Computed values

* AgCuBi2O2S2 (P-4m2, #115): r²SCAN+D3(BJ) mean electron mass 0.28 electron masses
* BaRuN3 (Pmc21, #26): PBEsol volume 18 Å³ per atom
* TiPt3Au2 (Cmmm, #65): r²SCAN+SOC volume 16 Å³ per atom
* HfSnS3Se (Cm, #8): PET-MAD-S 1.6 (machine-learned potential) (remark: doubtful: it includes the strain energy of another functional's geometry) energy of formation -1.1 eV per atom
* Ti2Sb (P63/mmc): r2SCAN density of states within about 0.2 eV of the Fermi level 1.194 states/eV per atom
* SrCu2O2 (I41/amd, #141), +1.5% biaxial strain in the (110) plane: r2SCAN energy relative to the unstrained cell 2.762 meV/atom
* TiVN2 (R-3m): WC density of states within about 0.2 eV of the Fermi level 0.587 states/eV per atom
* ordered TiI2.5Br0.5 (Amm2, #38), +3% biaxial strain in the (001) plane, other dimensions held: rev-vdW-DF2 mean in-plane stress, positive in tension 1.065 GPa
* Ta2WAl (P4/mmm, #123): PBEsol (remark: without LO-TO splitting) top optical phonon 306 cm⁻¹
* MgSc2N (P63/mmc, #194), -1.5% biaxial strain in the (0001) plane: r2SCAN calculated band gap 0.0 eV
* ferroelectric lithium tantalate (R3c, #161), +2.25% shear strain between [0001] and [11-20]: PBEsol (remark: doubtful) hole mass (harmonic mean over directions) 2.032 m_e
* InAl4As4Sb (I-4m2), +0.8% biaxial strain in the (001) plane: HSE06 calculated band gap 1.6 eV
* CaMoO3 (I4/mcm, #140): PBEsol density of states within about 0.4 eV of the Fermi level 0.462 states/eV per atom
* ZnAl4As4S (R3m, #160): HSE06 lattice constant a 3.994 Å, lattice constant c 48.67 Å, density 3.742 g/cm³, mean distance to the nearest neighbour 2.408 Å
* ordered Ta8Al0.5Ga0.5 (C2/m, #12), at 5 GPa: r2SCAN lattice constant a 10.21 Å, lattice constant b 9.597 Å, lattice constant c 6.769 Å, density 15.87 g/cm³, mean distance to the nearest neighbour 2.808 Å, shortest distance from Al to its first shell of neighbours 2.810 Å
* CuSnF6 (P-31c): PBEsol net moment 0.1 μB per atom